Computed values

RbCsFCl [P4mm, #99], neutral vacancy on the fluorine sublattice (V_F), supercell size: 32 atoms, reference: pure elements
functional: DFT (PBE)
defect formation energy: 5.6 eV

ordered Mg0.2Zn0.8Te [Cm, #8], neutral vacancy on the zinc sublattice (V_Zn) (site 1 of 4), supercell size: 30 atoms, reference: pure elements
functional: DFT (PBEsol)
remark: doubtful
defect formation energy: 2.3 eV

HfSSe [P21/m, #11], neutral vacancy on the selenium sublattice (V_Se), supercell size: 24 atoms, reference: pure elements
functional: PBE+D3(BJ)
defect formation energy: 3.4 eV

Ti3CN2 [P-3m1, #164], neutral carbon-on-nitrogen antisite defect (C_N), supercell size: 24 atoms, reference: pure elements
functional: MACE-MPA-0 (machine-learned potential)
defect formation energy: 1.7 eV